At the r²SCAN+rVV10 level, HfW3Cl10 (space group C2/m, no. 12) shows a volumetric mass density of 4.59 g/cm^3, an energy above the convex hull of competing phases of 13 meV per atom and an E_coh of 4.57 eV per atom.
According to DFT (r2SCAN), RuIrSn6 (space group C2221, no. 20) has a volumetric mass density of 9.52 g/cm^3, an E_coh of 4.24 eV per atom and a density of states at the Fermi level of 0.427 per eV per atom.